Simulation summary

formula & space group & case & method & remark & result \\
\hline
Nb3IrPt2 (110) & P4/mmm, No. 123 & thickness t = 6.0 Å & HSE06 & - & N(E) within ~0.2 eV of EF 0.835 states/eV per atom \\
TiRu3Al2 (10-10) & P-3m1, No. 164 & thickness t = 11.1 Å & r2SCAN & - & N(E) within ~0.2 eV of EF 0.573 states/eV per atom \\
NbW4Mo5 (101) & P4/mmm, No. 123 & thickness t = 9.3 Å & AM05 & - & N(E) within ~0.2 eV of EF 0.815 states/eV per atom \\
TiBi & P4/nmm & - & LDA & - & N(E) within ~0.2 eV of EF 0.828 states/eV per atom; ⟨vF⟩ 3.910 10⁵ m/s \\
ScHf5C6 & - & (010) slab, roughly 10 Å in thickness, corresponding to a {110} face of the cubic parent & r2SCAN & - & N(E) within ~0.2 eV of EF 0.346 states/eV per atom \\
Ta2ReS5Se & Cm, No. 8 & 2D form, 2-layer-thick film & r2SCAN+rVV10 & - & N(E) within ~0.2 eV of EF 0.382 states/eV per atom \\
PtPd3 (11-20) & P-6m2, No. 187 & thickness t = 8.2 Å & r2SCAN & doubtful & N(E) within ~0.2 eV of EF 2.047 states/eV per atom \\
ZrPdAg (110) & I4mm, No. 107 & thickness t = 12.3 Å & HSE06 & - & N(E) within ~0.2 eV of EF 0.461 states/eV per atom \\
BaHfAu2Ga2 (11-20) & P-6m2, No. 187 & thickness t = 8.9 Å & HSE06 & - & N(E) within ~0.2 eV of EF 0.547 states/eV per atom \\
TaSi2C3 & I-4m2 & (100) surface, 7.9 Å film & MS1 & - & N(E) within ~0.2 eV of EF 0.420 states/eV per atom \\
WReO6 & Amm2, No. 38 & - & r2SCAN+rVV10 & - & N(E) within ~0.2 eV of EF 0.253 states/eV per atom \\
ScPdSi & - & (11-20) film, about 11 Å thick (on the ordered crystal's own axes), with Ag for the outermost Pd & r2SCAN & - & N(E) within ~0.2 eV of EF 0.537 states/eV per atom \\